First-principles data

formula  symmetry  theory  result
AlCr2B6  P6/mmm, no. 191  DFT-r2SCAN  Cr 3d orbital occupancy per atom 5.1; barycentre of the filled part of the Cr 3d band referenced to the Fermi energy -2.91 eV; Al 3p orbital occupancy per atom 1.4; barycentre of the filled part of the Al 3p band referenced to the Fermi energy -9.13 eV; B 2p orbital occupancy per atom 2.7; barycentre of the filled part of the B 2p band referenced to the Fermi energy -6.15 eV
SrTlIO6  P312, no. 149  DFT-r2SCAN  O 2p orbital occupancy per atom 5.0; barycentre of the filled part of the O 2p band referenced to the valence band edge Ev -2.15 eV
RbCs4Cl5  Immm, no. 71  r2SCAN+rVV10  Cs 5p orbital occupancy per atom 6.0; barycentre of the filled part of the Cs 5p band referenced to the valence band edge Ev -5.80 eV; Rb 4p orbital occupancy per atom 6.0; barycentre of the filled part of the Rb 4p band referenced to the valence band edge Ev -8.35 eV; Cl 3p orbital occupancy per atom 5.8; barycentre of the filled part of the Cl 3p band referenced to the valence band edge Ev -0.29 eV
MnNb2S6  C2/m  r2SCAN+rVV10  Mn 3d orbital occupancy per atom 5.4; barycentre of the filled part of the Mn 3d band referenced to the valence band edge Ev -3.15 eV; Nb 4d orbital occupancy per atom 3.9; S 3p orbital occupancy per atom 4.4; barycentre of the filled part of the S 3p band referenced to the valence band edge Ev -3.18 eV